Simulation summary

formula & symmetry & system & functional & remark & result \\
\hline
α-cristobalite SiO2(101) with 4.9 single silanols per nm² & - & C atom (in C8H21HfN2O2; bonded to 3 H and N; one of 2 alike) of the adsorbed product of the step O-Hf(NEtMe)3* + glycol → O-Hf(NEtMe)2(OCH2CH2OH)* + HNEtMe (earlier: Hf(NEtMe)4 binds at O-H and loses NEtMe as HNEtMe), coverage 0.61 per nm² & r2SCAN ΔSCF on r2SCAN+rVV10 geometries & not checked against measurements; the product may have lower forms & EB(C 1s) − EB(C 1s of C bonded to 3 H and one N in gaseous TEMAH) 0.17 eV; ΔBE_initial-state(C 1s) vs. C bonded to 3 H and N in Hf(NEtMe)4(g) 0.53 eV; C 1s BE shift due to core-hole screening, relative to C coordinated by 3 H and N in gas-phase TEMAH -0.36 eV \\
bilayer of WSSe (Se-W-S from the bottom) on WSSe (S-W-Se from the bottom) in AbA CbC stacking & - & sites lettered from the bottom, anions in capitals & LDA & not checked against measurements & absolute VBM position (referenced to the vacuum above) -5.960 eV; vacuum-aligned CBM (top-side vacuum reference) -4.437 eV \\
ZnInGaO4 & R3m & In-site Au (Au_In) & DD-RSH-CAM & spin-orbit coupling matters here, and is left out; less sure for a partly filled d or f shell; a charge may not be stable; the host's gap may be too wide & trap level Et − Ev (-1/-2) 4.46 eV; trap depth Ec − Et (-1/-2) 0.01 eV \\
Si2H6* → SiH3SiH2* + H* on Ni/Si-terminated NiSi(111) & - & - & r2SCAN+rVV10//rev-vdW-DF2 & not checked against measurements & reaction energy with each species adsorbed separately -1.34 eV \\